Calculated properties

Crystal  Space group  System  lab value  Theory  Remark  Result
CsRbPb2I6 (cesium rubidium lead iodide)  Pmn21, No. 31  -  -  r²SCANh+SOC  doubtful: it includes the strain energy of another functional's geometry  enthalpy of mixing ΔH_mix from the Pnma end members CsPbI3 and RbPbI3 -0.324 meV atom⁻¹
CsRbCa2As2 (cesium rubidium calcium arsenide)  P4mm, No. 99  -  -  HSE06  -  computed smallest valence-to-conduction band gap at the same k-point 2.245 eV; directional harmonic mean hole mass ⟨1/m_h*⟩⁻¹ 0.989 m_0
PtCoGeSi  Pmn21  -  -  r2SCAN  -  formation energy per atom -0.42 eV per atom
CuBiZrS4 (copper bismuth zirconium sulfide)  Imma, No. 74  pressurized to 1 GPa  -  r2SCAN  -  cell volume per atom 22.0 Å³/atom
Cd2Zn2Se3Te  C2, No. 5  -  -  HSE06  -  formation energy per atom -0.75 eV per atom
PbSn4SeTe4  I4mm, No. 107  under biaxial strain of +2% in the (100) plane  -  r²SCANh  -  computed E_gap 0.45 eV
VRu5  Cmmm  -  -  PBEsol  -  N(E) within ~0.2 eV of E_F 1.085 states/eV per atom; arithmetic mean of the Voigt and Reuss shear moduli 159.5 GPa; VRH Young's modulus 409.3 GPa; ν (Hill average) 0.283; speed of sound (longitudinal, polycrystalline) 6.756 km s⁻¹; isotropic aggregate V_S 3.716 km s⁻¹
CdSc2SeTe3  P1  -  -  r²SCAN+D3(BJ)-ATM+SOC  -  formation energy per atom -1.05 eV per atom
Sr3La3AlGa2Si3  C2, No. 5  -  -  r2SCAN  -  N(E) within ~0.4 eV of E_F 0.526 states/eV per atom
La3Sc2P4As  Immm  -  -  PBEsol  -  speed of sound (longitudinal, polycrystalline) 5.346 km s⁻¹; isotropic aggregate V_S 3.055 km s⁻¹; Debye temperature from elastic wave velocities 351.8 K
Cu-Au-Sn compound Cu2AuSn2  P3m1, No. 156  -  -  HSE06  -  computed E_gap 0.00 eV
YTiS (yttrium titanium sulfide)  P4/nmm, No. 129  -  -  PBEsol  -  lowest optical phonon frequency at Γ (imaginary shown as negative) 92.10 1/cm
Ag4Au4Se3S  Cm, No. 8  -  -  HSE06  -  computed E_gap 1.57 eV
Sc3C2 (scandium carbide)  P-3m1, No. 164  -  -  r2SCAN  -  formation energy per atom -0.66 eV per atom
LiCu2VSeS3  Cm  -  -  LDA  -  directional harmonic mean hole mass ⟨1/m_h*⟩⁻¹ 0.687 m_0; arithmetic mean of the Voigt and Reuss shear moduli 13.80 GPa; VRH Young's modulus 36.13 GPa; highest phonon frequency at q = 0 for the cell used in the calculation 490.2 1/cm; enthalpy of mixing ΔH_mix from the P-42m end members LiCu2VSe4 and LiCu2VS4 -2.767 meV atom⁻¹; ν (Hill average) 0.308
Nb-Ga-Al compound Nb2GaAl3  R-3m, No. 166  pressurized to 3 GPa  -  r2SCAN  without LO-TO splitting  top zone-centre optical mode 557 1/cm
lutetium(III) oxide  R-3, No. 148  -  Lu2O3 (cubic, Ia-3): band gap = 5.8 eV  PBEsol  -  computed smallest valence-to-conduction band gap at the same k-point 3.741 eV
Pb2Mg2SeSTe2  Pm, No. 6  -  -  HSE06  -  computed smallest valence-to-conduction band gap at the same k-point 1.309 eV
Mg5ZnO6  R32  +0.5% biaxial strain in the (0001) plane  -  r2SCAN  -  strain perpendicular to the (0001) plane -0.352 %
cubic cadmium(II) sulfide  F-43m, No. 216  uniaxial [110] strain of -2%  unstrained CdS (P63mc): hole mobility = 0.005 m²/(V s) (300 K, pure); unstrained CdS (sphalerite, F-43m): electron mobility = 20 cm²/(V s)  PBEsol on HSE06 bands + SOC  -  electron mobility averaged over all directions at 300 K 421.4 cm²/Vs; μ_e along the stress axis at 300 K 410.2 cm²/Vs; μ_n (⊥ stress, avg., 300 K) 426.9 cm²/Vs; μ_h (300 K, directional average) 44.62 cm²/Vs; hole mobility along the stress direction at 300 K 82.64 cm²/Vs; average hole mobility perpendicular to the stress at 300 K 25.61 cm²/Vs
NaLaTi2O6  C2/m  -  -  LMBJ  -  directional harmonic mean hole mass ⟨1/m_h*⟩⁻¹ 2.946 m_0
Ti4AlGe (titanium aluminum germanide)  I422, No. 97  -  -  PBEsol  -  N(E) within ~0.2 eV of E_F 0.809 states/eV per atom; arithmetic mean of the Voigt and Reuss shear moduli 69.25 GPa; VRH Young's modulus 175.7 GPa; elastic stiffness c11 175.4 GPa; elastic stiffness c12 108.0 GPa; elastic stiffness c13 79.27 GPa
Mg3Zn3S2Se2Te2  C2, No. 5  -  -  HSE06  -  cell volume per atom 25.5 Å³/atom
GaAl2BP4  Amm2  -  -  PBEsol  -  formation energy per atom -0.32 eV per atom